We ran DFT (r2SCAN) on Ni2In-type calcium dihydride in P6₃/mmc and found that its computed lowest direct band-gap energy E_dir is 2.853 eV. When Ti2CdSi in Pmmm (+3.6% shear strain between [010] and [100]) is calculated with DFT (PBE), the DOS near E_F (about ±0.2 eV) is 0.904 states/eV per atom, the average Fermi velocity is 2.415 10⁵ m/s, the strain-induced change in total energy is 5.055 meV atom⁻¹ and the shear stress τ is 2.677 GPa. When C1 O8 Si2 Sn1 in P4̄m2 is calculated with DFT (LDA), the mean atomic volume is 16.8 Å³ per atom. When a free-standing 2D crystal of zinc monoxide (in-plane ε_xx = ε_yy = +0.75%) is calculated with DFT (PBEsol), the electron affinity is 3.58 eV. We ran PBE+U on Ba2 Hg3 Ni7 O14 in C2/m and found that its E_form is -1.13 eV/atom. We ran DFT (PBE) on Zr2O3S in Pmm2 (+2% biaxial strain in the (001) plane) and found that its directionally averaged hole effective mass (harmonic mean) is 0.686 m0, its strain-induced change in total energy is 8.201 meV atom⁻¹ and its mean biaxial stress (tension positive) is 3.984 GPa. We ran PBEsol+D3(BJ) on Hg1 Se2 Te2 Zn3 in P3m1 (under biaxial strain of -3% in the (0001) plane) and found that its mean atomic volume is 25.6 Å³ per atom. When Lu4 O3 S3 in Cm is calculated with DFT (PBE), the mean atomic volume is 20.5 Å³ per atom.